[r²SCAN+rVV10] Au2Se (gold selenide) (No. 129): interband absorption edge = 0.68 eV, solar absorptance of an opaque sample = 62 %, VLT (10 nm film) = 45 %, spectral width of the hyperbolic regime = 0.00 eV, mean imaginary part of the interband dielectric function from 800 to 2500 nm = 6.2
[r²SCAN] Sr3CrN3 (P63/m): interband absorption edge = 0.43 eV, solar absorptance of an opaque sample = 76 %, VLT (10 nm film) = 56 %, spectral width of the hyperbolic regime = 0.23 eV, mean imaginary part of the interband dielectric function from 800 to 2500 nm = 3.9